Simulation summary

crystal & symmetry & system & functional & result \\
\hline
Ag7Ga6Te13 & #5 & - & r2SCAN & net magnetic moment 0.00 μB per atom \\
Ag2ZnNiO4 & #15 & - & r2SCAN & volume 11.6 Å³ per atom \\
Ba9Hg2Te9 & P4/mmm & - & r²SCAN+rVV10 & volume 41.4 Å³ per atom \\
Na2La2Ag(BO3)3 & Ima2 & - & HSE06 & calculated band gap 4.68 eV \\
SrLa3Al8 & #160 & - & r2SCAN & volume 22.6 Å³ per atom \\
BaW6N9 & #189 & - & r2SCAN & density 10.96 g/cm³; cohesive energy 6.47 eV/atom; states at Fermi level 0.149 per eV per atom \\
Li3In2AlTe6 & I-42d & (106) surface & r²SCAN+rVV10 & surface energy 0.47 J/m² \\
Y2ON & #141 & - & r²SCAN+rVV10 & density 6.13 g/cm³; energy above competing phases 24 meV/atom; cohesive energy 6.74 eV/atom; states at Fermi level 0.23 per eV per atom \\
Mg3WN4 & Pmn21 & - & HSE06 & calculated least direct gap 5.02 eV; calculated band gap with spin-orbit coupling 4.83 eV; density 5.07 g/cm³; energy above competing phases -106 meV/atom \\
Cs4Co2W2N7 & P-1 & - & r2SCAN & shear modulus 14 GPa; Young's modulus 37 GPa \\
CrSbSe3 & Pnma & - & r²SCAN+rVV10 & bulk modulus 41 GPa \\
Sn3Se4 & #166 & - & r²SCAN+rVV10 & barrier to sliding 1.70 meV/Å²; barrier to sliding, at the harder gap if there are two 1.70 meV/Å² \\